Calculated properties

According to v2-sregTM, Ti₃Nb₂Ru₃ [Cmmm] (+4.5% shear deformation between [010] and [100]) has an average DOS within approximately ±0.2 eV of the Fermi level of 0.734 states/eV per atom.
According to PBEsol, AgAuZnSiTe₄ [I-4] has an average volume per atom of 29 Å³/atom.
According to optPBE-vdW, Ca3YNP2 [Immm] has a Hill shear modulus of 48.77 GPa, an isotropic Young's modulus in the Voigt–Reuss–Hill (VRH) scheme of 118.5 GPa, a Poisson's ratio (Hill) of 0.215, a v_L (polycrystal) of 6.674 km s⁻¹ and a polycrystalline transverse sound velocity of 4.021 km s⁻¹.
According to rVV10, C₈H₁₄O₄ [P1] (-0.5% (010) biaxial strain) has a longest C–X distance (X = first-shell neighbor) of 1.542 angstrom.
According to WC, Y₄LuP₅ [I4/m] (+2% (001) biaxial strain) has an average DOS within approximately ±0.2 eV of the Fermi level of 0.108 states/eV per atom.
At the HSE06 level, Ga₃Al₅N₇P [P3m1] (+0.75% shear deformation between [1-100] and [0001]) shows an average DOS within approximately ±0.4 eV of the Fermi level of 0.043 states/eV per atom.
At the r2SCAN level, an isolated sheet of B₂NSb shows a mean distance to the closest neighbouring atom of 1.653 angstrom, a thickness t measured between outermost atomic centres of 2.795 angstrom, a unit-cell parameter a of 5.072 angstrom, a b lattice parameter of 5.297 angstrom and an average distance from the Sb site to its 3 nearest neighbors of 2.244 angstrom.
At the HSE06 level, InNiF₆ [R-3] (spins antiparallel between neighbouring (10-10) planes) shows a net magnetization of 0.0 μB/atom.
At the PET-OMat-S (machine-learned potential) level, Zr4C [Pm-3m] (remark: without LO-TO splitting) shows a highest phonon wavenumber at q = 0 (without LO–TO splitting) of 490 cm-1.
According to r2SCAN, PbSn₂S₃ [P-3m1] (-2.25% uniaxial strain parallel to [1-100]) has a mean ε_trans of 0.701 %.
At the PET-OMat-S+D3(BJ) (machine-learned potential) level, HfZr₂PtSe₈ [C2/m] shows a frequency of the highest optical mode at Γ in the computed cell of 251.4 cm-1 and an energy relative to the P2/m ordering of 28.69 meV/atom.
At the rev-vdW-DF2 level, GeBiTe₃ [R-3] shows a theoretical density of 6.568 g/cc, a mean distance to the closest neighbouring atom of 2.701 angstrom, a unit-cell parameter a of 7.407 angstrom, a lattice parameter c of 21.21 angstrom and an average distance from the Bi site to its 6 nearest neighbors of 3.187 angstrom.
According to HSE06+D3(BJ), V₂ReS₆ [Cm] (lattice parameters set to Ta₂ReS₆ values) has an average DOS within approximately ±0.2 eV of the Fermi level of 0.306 states/eV per atom.
At the r2SCAN+SOC level, WMo₂O₈ [P-3m1] shows an average DOS within approximately ±0.4 eV of the Fermi level of 0.273 states/eV per atom.
At the PBEsol+DMFT level, WMoTe₄ [Cmm2] shows a largest paramagnetic-state d-shell local moment at long times of 0.045 Bohr magnetons and a largest instantaneous d-shell moment m_inst of 1.783 Bohr magnetons.
According to vdW-DF3-opt1, AuCuZn₂ [Pmmn] (-2.4% (001) biaxial strain) has a calculated E_g of 0.0 eV.